First-principles data

LAK on r²SCAN geometries run on 4H-SiC (P63mc) with a substitutional Be concentration of 3.0×10²¹/cm³ (6.25% of Si lattice sites), dopants: neutral and periodic, site: hexagonal, neighbors: 4 C, lattice: undoped r2SCAN, site symmetry: 3m, SOC: off (remark: not checked against measurements; another form is close in energy, and other methods may prefer it; its carriers are neither clearly free nor bound; the valence band edge is ill-defined) finished: calculated center of gravity of the minority-spin in-gap impurity band relative to the valence-band maximum = 0.26 eV, calculated bottom of the dopant-induced minority-spin band in the bandgap, referenced to the top of the valence band = -0.32 eV, calculated E_top − E_VBM of the minority-spin in-gap impurity band = 0.68 eV, degree of filling of the minority-spin dopant band in the forbidden gap = 6 %, in-gap IB weight on Be (minority spin, ↓) = 10 %, total projected weight on Be's neighbors of the in-gap impurity states in the minority spin channel = 60 %
HSE06 on r²SCAN geometries run on Al-doped diamond (Fd-3m) with [Al] = 2.8×10²¹ cm⁻³ (1.56 at.% on C sites), neutral dopants arranged periodically, fixed undoped r2SCAN cell, without spin-orbit interaction (remark: not checked against measurements; its carriers are neither clearly free nor bound; the valence band edge is ill-defined) finished: calculated center of gravity of the minority-spin in-gap impurity band relative to the valence-band maximum = 0.45 eV, calculated bottom of the dopant-induced minority-spin band in the bandgap, referenced to the top of the valence band = 0.23 eV, calculated E_top − E_VBM of the minority-spin in-gap impurity band = 0.83 eV, degree of filling of the minority-spin dopant band in the forbidden gap = 57 %, in-gap IB weight on Al (minority spin, ↓) = 14 %, total projected weight on Al's neighbors of the in-gap impurity states in the minority spin channel = 35 %
r²SCAN run on Tl-doped 4H-SiC (P6₃mc, 1.56% of Si sites substituted, 7.6×10²⁰ cm⁻³), dopants: neutral and periodic, site: hexagonal, neighbors: 4 C, lattice: undoped r2SCAN, site symmetry: 3m, SOC: off (remark: not checked against measurements; another form is close in energy, and other methods may prefer it; its carriers are neither clearly free nor bound; the valence band edge is ill-defined) finished: calculated center of gravity of the minority-spin in-gap impurity band relative to the valence-band maximum = 0.23 eV, calculated bottom of the dopant-induced minority-spin band in the bandgap, referenced to the top of the valence band = 0.15 eV, calculated E_top − E_VBM of the minority-spin in-gap impurity band = 0.33 eV, degree of filling of the minority-spin dopant band in the forbidden gap = 17 %, in-gap IB weight on Tl (minority spin, ↓) = 13 %, total projected weight on Tl's neighbors of the in-gap impurity states in the minority spin channel = 30 %